Calculated properties

r2SCAN run on Ta5Ru6Ge in Immm finished: interband ε2 (3 eV) = 27, interband ε2 (5 eV) = 17
r2SCAN run on MnRuV4 in #123 finished: interband ε2 (0.5 eV) = 89, interband ε2 (0.75 eV) = 69, interband ε2 (1 eV) = 55, interband ε2 (1.25 eV) = 36, interband ε2 (1.5 eV) = 33, interband ε2 (2 eV) = 35
r²SCAN+rVV10 run on As2La6P3Te in #12 finished: interband ε2 (3 eV) = 7.7, interband ε2 (5 eV) = 7.7
r2SCAN run on Mg4NiRh5 in #123 finished: interband ε2 (3 eV) = 10, interband ε2 (5 eV) = 5.3
r2SCAN run on AlSc2Y in #71 finished: interband ε2 (3 eV) = 12, interband ε2 (5 eV) = 6.1
r2SCAN run on Ca5Pd2Ag in I4/mcm finished: interband ε2 (0.5 eV) = 76, interband ε2 (0.75 eV) = 46, interband ε2 (1 eV) = 29, interband ε2 (1.25 eV) = 19, interband ε2 (1.5 eV) = 18, interband ε2 (2 eV) = 8.9
r2SCAN run on AuGe4Ir3La2 in #115 finished: interband ε2 (3 eV) = 11, interband ε2 (5 eV) = 9.5
r2SCAN run on Ba3Ni2Ga9 in Immm finished: interband ε2 (0.5 eV) = 47, interband ε2 (0.75 eV) = 38, interband ε2 (1 eV) = 34, interband ε2 (1.25 eV) = 31, interband ε2 (1.5 eV) = 29, interband ε2 (2 eV) = 21
r2SCAN run on GePt5 in #12 finished: interband ε2 (3 eV) = 14, interband ε2 (5 eV) = 7.7
r2SCAN run on Bi2O4Pd in #108 finished: interband ε2 (3 eV) = 2.0, interband ε2 (5 eV) = 7.1
r2SCAN run on Ga3La2Pd4Sb in #115 finished: interband ε2 (3 eV) = 7.8, interband ε2 (5 eV) = 7.0
r2SCAN run on Ag15Al4In in #123 finished: interband ε2 (3 eV) = 6.5, interband ε2 (5 eV) = 4.3
r2SCAN run on AlAuGa in #131 finished: interband ε2 (3 eV) = 14, interband ε2 (5 eV) = 5.8
r2SCAN run on AlGa2Ir3 in #123 finished: interband ε2 (0.5 eV) = 32, interband ε2 (0.75 eV) = 29, interband ε2 (1 eV) = 29, interband ε2 (1.25 eV) = 23, interband ε2 (1.5 eV) = 21, interband ε2 (2 eV) = 16
r2SCAN run on CaNi4Zn8 in #139 finished: interband ε2 (3 eV) = 16, interband ε2 (5 eV) = 4.9
r2SCAN run on Ge2LaLiMg2 in #164 finished: interband ε2 (0.5 eV) = 8.0, interband ε2 (0.75 eV) = 14, interband ε2 (1 eV) = 16, interband ε2 (1.25 eV) = 16, interband ε2 (1.5 eV) = 20, interband ε2 (2 eV) = 18
r2SCAN run on BaLaIn4 in F-43m finished: interband ε2 (3 eV) = 16, interband ε2 (5 eV) = 4.5
r2SCAN run on Al7Rh5Sc6 in #193 finished: interband ε2 (3 eV) = 13, interband ε2 (5 eV) = 8.0
r2SCAN run on yttrium monoselenide in #194 finished: interband ε2 (3 eV) = 1.7, interband ε2 (5 eV) = 6.8
r2SCAN run on LaAgSi2 in P21/m finished: interband ε2 (0.5 eV) = 36, interband ε2 (0.75 eV) = 31, interband ε2 (1 eV) = 26, interband ε2 (1.25 eV) = 25, interband ε2 (1.5 eV) = 24, interband ε2 (2 eV) = 22
r2SCAN run on Hg2Y in #191 finished: interband ε2 (0.5 eV) = 18, interband ε2 (0.75 eV) = 18, interband ε2 (1 eV) = 20, interband ε2 (1.25 eV) = 26, interband ε2 (1.5 eV) = 21, interband ε2 (2 eV) = 16
r2SCAN run on MnMoV2 in #225 finished: interband ε2 (0.5 eV) = 59, interband ε2 (0.75 eV) = 43, interband ε2 (1 eV) = 41, interband ε2 (1.25 eV) = 32, interband ε2 (1.5 eV) = 27, interband ε2 (2 eV) = 25
r2SCAN run on CuGa5Pd in #15 finished: interband ε2 (0.5 eV) = 131, interband ε2 (0.75 eV) = 83, interband ε2 (1 eV) = 64, interband ε2 (1.25 eV) = 61, interband ε2 (1.5 eV) = 52, interband ε2 (2 eV) = 33
r2SCAN run on MoNbZr in #74 finished: interband ε2 (0.5 eV) = 89, interband ε2 (0.75 eV) = 56, interband ε2 (1 eV) = 41, interband ε2 (1.25 eV) = 38, interband ε2 (1.5 eV) = 39, interband ε2 (2 eV) = 38